the gas-phase reaction Si(SiH3)(NMe2)3 → Si(NMe2)3 + SiH3 was studied in PBE0-D3(BJ), where its Si-Si distance to the leaving ligand in the reactant equals 2.357 Å, its total Wiberg-Mayer bond order to the leaving ligand equals 0.87, its relaxed force constant of the breaking bond equals 157 N/m and its D_e to unrelaxed fragments equals 328 kJ mol⁻¹.
Within PBE0-D3(BJ), the gas-phase reaction Si5H12 → Si(SiH3)3 + SiH3 is found to have a Si-Si distance to the leaving ligand in the reactant of 2.336 Å, a total Wiberg-Mayer bond order to the leaving ligand of 0.99, a relaxed force constant of the breaking bond of 163 N/m, a QTAIM charge of the leaving ligand in the reactant of 0.00 e and a D_e to unrelaxed fragments of 311 kJ mol⁻¹.